Relaxed structures from a DFT study of Ti on Ga's site at the perfect basal screw dislocation in GaN (P63mc)

They can include metastable forms and reference structures, such as a clean host or a free molecule. Learned potentials proposed many of the starting structures, and made any amorphous part.

The defect in the perfect supercell (Ga287N288Ti), relaxed in r2SCAN:
576
Lattice="16.5425 -15.5511 0 16.5425 15.5511 0 0 0 12.7345" pbc="T T T"
N 18.381 -13.65 0
Ga 14.696 -12.958 0
N 14.706 -11.012 0
N 20.215 -11.019 0
Ga 12.864 -10.37 0
Ga 18.381 -10.368 0
N 12.869 -8.419 0
N 18.381 -8.422 0
N 23.893 -8.419 0
Ga 9.193 -7.781 0
Ga 14.705 -7.778 0
Ga 20.218 -7.777 0
N 9.193 -5.827 0
N 14.707 -5.827 0
N 20.218 -5.827 0
N 25.731 -5.827 0
Ga 7.357 -5.192 0
Ga 12.869 -5.188 0
Ga 18.381 -5.185 0
Ga 23.892 -5.188 0
N 7.355 -3.236 0
N 12.868 -3.235 0
N 18.38 -3.234 0
N 23.893 -3.235 0
N 29.407 -3.236 0
Ga 3.69 -2.629 0
Ga 9.196 -2.598 0
Ga 14.706 -2.595 0
Ga 20.218 -2.594 0
Ga 25.73 -2.597 0
N 3.668 -0.638 0
N 9.191 -0.645 0
N 14.706 -0.642 0
N 20.219 -0.642 0
N 25.732 -0.644 0
N 31.245 -0.645 0
Ti 1.838 -0.031 0
Ga 7.36 -0.003 0
Ga 12.869 -0.004 0
Ga 18.381 -0.003 0
Ga 23.893 -0.004 0
Ga 29.396 -0.005 0
N 7.352 1.948 0
N 12.866 1.949 0
N 23.895 1.949 0
N 29.409 1.947 0
N 18.381 1.951 0
Ga 3.703 2.593 0
Ga 9.195 2.588 0
Ga 14.705 2.588 0
Ga 20.219 2.588 0
Ga 25.731 2.587 0
N 9.189 4.54 0
N 14.704 4.542 0
N 20.219 4.543 0
N 25.734 4.54 0
Ga 7.354 5.181 0
Ga 12.866 5.178 0
Ga 18.381 5.18 0
Ga 23.895 5.178 0
N 12.865 7.133 0
N 18.381 7.137 0
N 23.897 7.133 0
Ga 9.189 7.771 0
Ga 14.702 7.768 0
Ga 20.22 7.769 0
N 14.702 9.726 0
N 20.22 9.729 0
Ga 12.861 10.359 0
Ga 18.381 10.353 0
N 18.381 12.326 0
Ga 14.696 12.949 0
N 15.622 -13.605 1.592
Ga 17.448 -12.957 1.614
N 11.949 -11.011 1.592
N 17.463 -11.019 1.589
Ga 15.621 -10.369 1.592
Ga 21.139 -10.369 1.594
N 10.112 -8.419 1.592
N 15.626 -8.421 1.592
N 21.136 -8.421 1.591
Ga 11.949 -7.78 1.592
Ga 17.462 -7.777 1.592
Ga 22.975 -7.779 1.592
N 6.435 -5.826 1.592
N 11.95 -5.827 1.592
N 17.462 -5.827 1.592
N 22.974 -5.827 1.592
Ga 10.113 -5.189 1.592
Ga 15.624 -5.186 1.592
Ga 21.137 -5.186 1.592
Ga 26.648 -5.19 1.592
N 4.598 -3.233 1.593
N 10.111 -3.236 1.592
N 15.624 -3.234 1.592
N 21.137 -3.234 1.592
N 26.65 -3.236 1.592
Ga 6.443 -2.602 1.593
Ga 11.951 -2.597 1.592
Ga 17.462 -2.594 1.592
Ga 22.974 -2.596 1.592
Ga 28.485 -2.599 1.593
N 0.923 -0.638 1.585
N 6.436 -0.646 1.591
N 11.949 -0.643 1.592
N 17.462 -0.642 1.592
N 22.975 -0.643 1.592
N 28.489 -0.645 1.593
Ga 4.618 0.001 1.617
Ga 10.113 -0.005 1.592
Ga 15.624 -0.003 1.592
Ga 21.137 -0.003 1.592
Ga 26.647 -0.005 1.592
Ga 32.132 0.002 1.597
N 4.596 1.946 1.594
N 10.109 1.948 1.592
N 26.652 1.948 1.592
N 15.624 1.95 1.592
N 21.138 1.95 1.592
Ga 6.443 2.591 1.593
Ga 11.949 2.587 1.592
Ga 17.462 2.588 1.592
Ga 22.975 2.588 1.592
Ga 28.486 2.588 1.592
N 6.432 4.54 1.591
N 11.946 4.541 1.592
N 17.462 4.543 1.592
N 22.977 4.542 1.592
Ga 10.109 5.179 1.592
Ga 15.623 5.179 1.592
Ga 21.138 5.179 1.592
Ga 26.652 5.179 1.592
N 10.107 7.132 1.592
N 15.623 7.135 1.592
N 21.139 7.135 1.591
Ga 11.945 7.769 1.592
Ga 17.461 7.769 1.592
Ga 22.979 7.769 1.592
N 11.945 9.724 1.592
N 17.461 9.729 1.592
Ga 15.618 10.356 1.593
Ga 21.142 10.356 1.594
N 15.621 12.319 1.592
Ga 17.455 12.921 1.602
N 18.382 -13.605 3.186
Ga 14.697 -12.96 3.19
N 14.706 -11.011 3.184
N 20.218 -11.012 3.184
Ga 12.865 -10.37 3.184
Ga 18.382 -10.368 3.186
N 12.868 -8.419 3.183
N 18.38 -8.42 3.183
N 23.893 -8.419 3.183
Ga 9.193 -7.781 3.184
Ga 14.705 -7.778 3.184
Ga 20.218 -7.778 3.184
N 9.193 -5.828 3.184
N 14.706 -5.827 3.183
N 20.218 -5.827 3.184
N 25.731 -5.828 3.184
Ga 7.357 -5.191 3.185
Ga 12.869 -5.188 3.184
Ga 18.381 -5.186 3.184
Ga 23.893 -5.188 3.184
N 7.355 -3.236 3.184
N 12.868 -3.235 3.184
N 18.381 -3.234 3.183
N 23.893 -3.235 3.184
N 29.407 -3.236 3.184
Ga 3.681 -2.603 3.188
Ga 9.196 -2.599 3.184
Ga 14.706 -2.595 3.184
Ga 20.218 -2.595 3.184
Ga 25.73 -2.597 3.184
N 3.677 -0.646 3.185
N 9.192 -0.645 3.183
N 14.705 -0.642 3.184
N 20.219 -0.642 3.184
N 25.732 -0.644 3.184
N 31.246 -0.646 3.186
Ga 1.85 0.001 3.214
Ga 7.36 -0.005 3.188
Ga 12.868 -0.004 3.184
Ga 18.381 -0.003 3.184
Ga 23.893 -0.004 3.184
Ga 29.4 -0.005 3.186
N 7.352 1.947 3.184
N 12.866 1.949 3.183
N 23.895 1.949 3.183
N 29.409 1.947 3.184
N 18.381 1.951 3.183
Ga 3.68 2.593 3.189
Ga 9.194 2.588 3.184
Ga 14.705 2.588 3.184
Ga 20.219 2.588 3.184
Ga 25.731 2.587 3.184
N 9.189 4.54 3.184
N 14.704 4.542 3.184
N 20.219 4.543 3.184
N 25.734 4.54 3.184
Ga 7.353 5.181 3.185
Ga 12.866 5.178 3.184
Ga 18.381 5.179 3.184
Ga 23.896 5.178 3.184
N 12.865 7.132 3.184
N 18.381 7.135 3.183
N 23.897 7.132 3.184
Ga 9.189 7.771 3.184
Ga 14.702 7.768 3.184
Ga 20.22 7.768 3.184
N 14.702 9.725 3.184
N 20.22 9.726 3.184
Ga 12.862 10.36 3.184
Ga 18.382 10.355 3.187
N 18.382 12.319 3.185
Ga 14.697 12.949 3.188
N 15.624 -13.604 4.775
Ga 17.458 -12.959 4.782
N 11.949 -11.011 4.776
N 17.462 -11.011 4.775
Ga 15.623 -10.368 4.777
Ga 21.14 -10.369 4.777
N 10.112 -8.419 4.775
N 15.625 -8.419 4.775
N 21.136 -8.419 4.775
Ga 11.949 -7.78 4.776
Ga 17.462 -7.777 4.776
Ga 22.975 -7.779 4.776
N 6.435 -5.828 4.776
N 11.95 -5.827 4.776
N 17.463 -5.827 4.775
N 22.974 -5.827 4.776
Ga 10.113 -5.19 4.776
Ga 15.625 -5.187 4.775
Ga 21.137 -5.187 4.776
Ga 26.649 -5.19 4.776
N 4.597 -3.236 4.776
N 10.111 -3.236 4.775
N 15.624 -3.234 4.775
N 21.137 -3.234 4.775
N 26.65 -3.236 4.775
Ga 6.438 -2.6 4.776
Ga 11.95 -2.597 4.775
Ga 17.462 -2.595 4.775
Ga 22.974 -2.596 4.775
Ga 28.485 -2.599 4.776
N 0.916 -0.647 4.776
N 6.435 -0.646 4.775
N 11.949 -0.644 4.775
N 17.462 -0.642 4.775
N 22.975 -0.643 4.776
N 28.489 -0.645 4.776
Ga 4.603 -0.005 4.782
Ga 10.113 -0.005 4.776
Ga 15.624 -0.004 4.775
Ga 21.137 -0.004 4.776
Ga 26.648 -0.005 4.776
Ga 32.161 -0.003 4.779
N 4.595 1.946 4.775
N 10.109 1.948 4.775
N 15.624 1.95 4.775
N 21.138 1.95 4.775
N 26.652 1.948 4.775
Ga 6.437 2.589 4.777
Ga 11.949 2.587 4.775
Ga 17.462 2.588 4.775
Ga 22.975 2.587 4.775
Ga 28.487 2.588 4.777
N 6.432 4.539 4.775
N 11.946 4.54 4.775
N 17.462 4.542 4.775
N 22.977 4.541 4.776
Ga 10.109 5.179 4.776
Ga 15.623 5.178 4.776
Ga 21.139 5.178 4.776
Ga 26.652 5.179 4.776
N 10.107 7.132 4.775
N 15.623 7.133 4.775
N 21.139 7.133 4.775
Ga 11.945 7.769 4.776
Ga 17.461 7.768 4.776
Ga 22.978 7.769 4.776
N 11.945 9.723 4.776
N 17.461 9.725 4.776
Ga 15.621 10.358 4.776
Ga 21.142 10.358 4.777
N 15.622 12.315 4.776
Ga 17.458 12.948 4.78
N 18.382 -13.605 6.367
Ga 14.701 -12.962 6.367
N 14.706 -11.011 6.367
N 20.218 -11.012 6.367
Ga 12.866 -10.371 6.367
Ga 18.382 -10.368 6.367
N 12.868 -8.419 6.367
N 18.381 -8.419 6.367
N 23.893 -8.419 6.367
Ga 9.193 -7.781 6.367
Ga 14.705 -7.778 6.367
Ga 20.218 -7.777 6.367
N 9.193 -5.828 6.367
N 14.706 -5.827 6.367
N 20.218 -5.826 6.367
N 25.731 -5.828 6.367
Ga 7.356 -5.191 6.367
Ga 12.869 -5.188 6.367
Ga 18.381 -5.186 6.367
Ga 23.893 -5.188 6.367
N 7.354 -3.237 6.367
N 12.868 -3.235 6.367
N 18.38 -3.234 6.367
N 23.893 -3.235 6.367
N 29.407 -3.237 6.367
Ga 3.678 -2.601 6.367
Ga 9.194 -2.598 6.367
Ga 14.706 -2.595 6.367
Ga 20.218 -2.595 6.367
Ga 25.73 -2.597 6.367
N 3.675 -0.646 6.367
N 9.192 -0.645 6.367
N 14.705 -0.643 6.367
N 20.219 -0.642 6.367
N 25.732 -0.644 6.367
N 31.246 -0.645 6.367
Ga 1.84 -0.005 6.367
Ga 7.358 -0.006 6.367
Ga 12.868 -0.004 6.367
Ga 18.381 -0.003 6.367
Ga 23.893 -0.005 6.367
Ga 29.405 -0.005 6.367
N 7.352 1.947 6.367
N 12.866 1.949 6.367
N 23.895 1.949 6.367
N 29.409 1.947 6.367
N 18.381 1.95 6.367
Ga 3.678 2.59 6.367
Ga 9.193 2.587 6.367
Ga 14.705 2.587 6.367
Ga 20.219 2.588 6.367
Ga 25.731 2.587 6.367
N 9.189 4.539 6.367
N 14.704 4.541 6.367
N 20.219 4.542 6.367
N 25.734 4.54 6.367
Ga 7.353 5.18 6.367
Ga 12.866 5.178 6.367
Ga 18.381 5.178 6.367
Ga 23.896 5.178 6.367
N 12.865 7.132 6.367
N 18.381 7.133 6.367
N 23.897 7.132 6.367
Ga 9.189 7.771 6.367
Ga 14.702 7.768 6.367
Ga 20.22 7.768 6.367
N 14.703 9.723 6.367
N 20.219 9.724 6.367
Ga 12.863 10.36 6.367
Ga 18.382 10.358 6.367
N 18.382 12.315 6.367
Ga 14.699 12.951 6.367
N 15.624 -13.604 7.959
Ga 17.458 -12.959 7.953
N 11.949 -11.012 7.959
N 17.462 -11.011 7.96
Ga 15.623 -10.369 7.958
Ga 21.14 -10.369 7.958
N 10.112 -8.419 7.959
N 15.625 -8.419 7.959
N 21.136 -8.419 7.959
Ga 11.949 -7.78 7.959
Ga 17.462 -7.778 7.959
Ga 22.975 -7.779 7.959
N 6.435 -5.828 7.959
N 11.95 -5.827 7.959
N 17.462 -5.827 7.96
N 22.974 -5.827 7.959
Ga 10.113 -5.19 7.959
Ga 15.625 -5.187 7.959
Ga 21.137 -5.187 7.959
Ga 26.649 -5.19 7.959
N 4.597 -3.237 7.958
N 10.111 -3.236 7.959
N 15.624 -3.234 7.959
N 21.137 -3.234 7.959
N 26.65 -3.236 7.959
Ga 6.438 -2.6 7.958
Ga 11.951 -2.597 7.959
Ga 17.462 -2.595 7.959
Ga 22.974 -2.596 7.959
Ga 28.485 -2.599 7.958
N 0.916 -0.647 7.959
N 6.435 -0.645 7.959
N 11.949 -0.644 7.959
N 17.462 -0.642 7.959
N 22.975 -0.643 7.959
N 28.489 -0.645 7.959
Ga 4.603 -0.005 7.952
Ga 10.113 -0.005 7.958
Ga 15.624 -0.004 7.959
Ga 21.137 -0.004 7.959
Ga 26.648 -0.005 7.959
Ga 32.161 -0.003 7.956
N 4.595 1.946 7.959
N 10.109 1.948 7.959
N 15.624 1.95 7.959
N 21.138 1.95 7.959
N 26.652 1.948 7.959
Ga 6.437 2.589 7.958
Ga 11.949 2.587 7.959
Ga 17.462 2.588 7.959
Ga 22.975 2.587 7.959
Ga 28.487 2.588 7.958
N 6.432 4.539 7.959
N 11.946 4.54 7.959
N 17.462 4.542 7.959
N 22.977 4.541 7.959
Ga 10.109 5.179 7.959
Ga 15.623 5.178 7.959
Ga 21.139 5.178 7.959
Ga 26.652 5.179 7.959
N 10.107 7.132 7.959
N 15.623 7.133 7.959
N 21.139 7.133 7.959
Ga 11.945 7.769 7.959
Ga 17.461 7.768 7.958
Ga 22.978 7.768 7.959
N 11.945 9.723 7.959
N 17.461 9.725 7.959
Ga 15.621 10.358 7.958
Ga 21.142 10.358 7.957
N 15.622 12.315 7.959
Ga 17.458 12.948 7.954
N 18.382 -13.605 9.549
Ga 14.697 -12.96 9.545
Ga 18.382 -10.368 9.549
Ga 7.357 -5.191 9.55
Ga 3.681 -2.603 9.546
N 3.677 -0.646 9.55
N 31.246 -0.646 9.549
Ga 1.85 0.001 9.521
Ga 7.361 -0.005 9.547
Ga 29.4 -0.005 9.549
Ga 3.68 2.593 9.545
Ga 7.353 5.181 9.55
Ga 18.382 10.355 9.547
N 18.382 12.318 9.549
Ga 14.697 12.949 9.546
N 14.706 -11.011 9.552
N 20.218 -11.012 9.551
Ga 12.865 -10.37 9.551
N 12.868 -8.419 9.551
N 18.38 -8.421 9.552
N 23.893 -8.419 9.551
Ga 9.193 -7.781 9.551
Ga 14.705 -7.778 9.551
Ga 20.218 -7.778 9.551
N 9.193 -5.828 9.551
N 14.706 -5.827 9.551
N 20.218 -5.827 9.551
N 25.731 -5.828 9.551
Ga 12.869 -5.188 9.551
Ga 18.381 -5.186 9.551
Ga 23.893 -5.188 9.551
N 7.355 -3.236 9.55
N 12.868 -3.235 9.551
N 18.381 -3.234 9.551
N 23.893 -3.235 9.551
N 29.407 -3.236 9.551
Ga 9.196 -2.599 9.55
Ga 14.706 -2.595 9.551
Ga 20.218 -2.595 9.551
Ga 25.73 -2.597 9.551
N 9.192 -0.645 9.551
N 14.705 -0.642 9.551
N 20.219 -0.642 9.551
N 25.732 -0.644 9.551
Ga 12.869 -0.004 9.551
Ga 18.381 -0.003 9.551
Ga 23.893 -0.004 9.551
N 7.352 1.947 9.55
N 12.866 1.949 9.551
N 23.895 1.949 9.551
N 29.409 1.947 9.551
N 18.381 1.951 9.551
Ga 9.194 2.588 9.55
Ga 14.705 2.588 9.551
Ga 20.219 2.588 9.551
Ga 25.731 2.587 9.551
N 9.189 4.54 9.551
N 14.704 4.542 9.551
N 20.219 4.543 9.551
N 25.734 4.54 9.551
Ga 12.866 5.178 9.551
Ga 18.381 5.179 9.551
Ga 23.896 5.178 9.551
N 12.865 7.132 9.551
N 18.381 7.135 9.551
N 23.897 7.132 9.551
Ga 9.189 7.771 9.551
Ga 14.702 7.768 9.55
Ga 20.22 7.768 9.55
N 14.702 9.725 9.551
N 20.22 9.726 9.55
Ga 12.862 10.36 9.55
N 15.622 -13.605 11.143
Ga 17.448 -12.958 11.121
N 11.949 -11.011 11.143
N 17.464 -11.019 11.146
Ga 15.621 -10.369 11.143
Ga 21.14 -10.369 11.14
N 10.112 -8.419 11.143
N 15.626 -8.421 11.143
N 21.136 -8.421 11.144
Ga 11.949 -7.78 11.143
Ga 17.462 -7.777 11.143
Ga 22.975 -7.779 11.143
N 6.435 -5.826 11.142
N 11.95 -5.827 11.143
N 17.462 -5.827 11.143
N 22.974 -5.827 11.143
Ga 10.113 -5.189 11.143
Ga 15.625 -5.186 11.143
Ga 21.137 -5.186 11.143
Ga 26.648 -5.19 11.143
N 4.598 -3.233 11.141
N 10.111 -3.236 11.142
N 15.624 -3.234 11.143
N 21.137 -3.234 11.143
N 26.65 -3.236 11.143
Ga 6.443 -2.602 11.141
Ga 11.951 -2.597 11.143
Ga 17.462 -2.594 11.143
Ga 22.974 -2.596 11.143
Ga 28.485 -2.599 11.142
N 0.923 -0.639 11.15
N 6.436 -0.646 11.143
N 11.949 -0.643 11.143
N 17.462 -0.642 11.143
N 22.975 -0.643 11.143
N 28.489 -0.645 11.142
Ga 4.618 0.002 11.117
Ga 10.113 -0.005 11.142
Ga 15.624 -0.003 11.143
Ga 21.137 -0.003 11.143
Ga 26.647 -0.005 11.142
Ga 32.132 0.001 11.137
N 4.596 1.946 11.141
N 10.109 1.948 11.142
N 26.652 1.948 11.143
N 15.624 1.95 11.143
N 21.138 1.95 11.143
Ga 6.443 2.591 11.141
Ga 11.949 2.587 11.142
Ga 17.462 2.588 11.143
Ga 22.975 2.588 11.143
Ga 28.486 2.588 11.142
N 6.432 4.54 11.143
N 11.946 4.541 11.143
N 17.462 4.543 11.143
N 22.977 4.542 11.143
Ga 10.109 5.179 11.143
Ga 15.623 5.179 11.143
Ga 21.139 5.179 11.143
Ga 26.652 5.179 11.143
N 10.107 7.132 11.143
N 15.623 7.135 11.143
N 21.139 7.135 11.143
Ga 11.945 7.769 11.142
Ga 17.461 7.769 11.142
Ga 22.979 7.769 11.142
N 11.945 9.724 11.143
N 17.461 9.729 11.142
Ga 15.618 10.355 11.142
Ga 21.142 10.356 11.14
N 15.62 12.318 11.142
Ga 17.454 12.921 11.132
